DFT results

When S in place of Si at the interface of TiSi(010) on Si(110) (1.59×10¹⁴ per cm²) is calculated with HSE06 (remark: an idealized interface; the same calculation in r2SCAN failed its lab check), the ΔSBH for electrons (doped − undoped) is -0.05 eV.